First-principles data

crystal; system; theory; remark; lowest principal static permittivity; middle principal static permittivity; highest principal static permittivity
RP Sr3Hf2O7; (001) film at +2% biaxial strain, space group Cmc21, the ideal Ruddlesden-Popper cell's axes a ≤ b, single domain at 0 K and fixed strain; r2SCAN+rVV10 with PBEsol's Born charges and ε∞; "not checked against measurements; the cell is polar, so this may be a frozen ferroelectric's response"; 15.9; 24.8; 52.6